v2-sregTM gives a Bi_Ti center (6-fold site) in hexagonal Ti4ZnN3 (space group No. 194) (12.5% Bi) a near-Fermi-level density of states (DOS, window half-width ≈ 0.4 eV) of 0.446 states/eV per atom.
HSE predicts that Pb substituting for Sb (site 2 of 3) in Ge2BiSb3Te8 (space group Cm) (1 in 9) has a theoretical maximum bandgap in the neighbourhood of the Fermi energy of 0.279 eV and a theoretical E_gap (HOMO-LUMO) of 0.000 eV.
HISS gives the monoclinic La6GeSe5(010) surface (space group No. 12) (12.8 Å film) a work function of 2.33 eV.
SOGGA gives Ti substituting for Ta in half-Heusler TaCoSn (space group F-43m) (1 in 8) a theoretical maximum bandgap in the neighbourhood of the Fermi energy of 0.974 eV and a theoretical E_gap (HOMO-LUMO) of 0.000 eV.
r²SCAN gives the monoclinic Sc4GeO8(100) surface (space group No. 12) (10.1 Å film) a surface energy of 1.30 J m⁻².
PET-MAD-S 1.6 (machine-learned potential) predicts that an Al_Ga center in tetragonal PdNiGa (space group No. 129) (1 in 8) has a substitution energy of -0.40 eV.
r²SCAN gives a P_O center in rhombohedral FrSbO3 (space group No. 148) (1 in 18) a total magnetization of the cell of 1 Bohr magnetons and a maximum local spin moment of 0.596 Bohr magnetons.
HSE predicts that an O_C center (next to 4 Hf and 2 Nb) in orthorhombic Hf3NbC4 (space group No. 65) (1 in 16) has a near-Fermi-level density of states (DOS, window half-width ≈ 0.4 eV) of 0.193 states/eV per atom.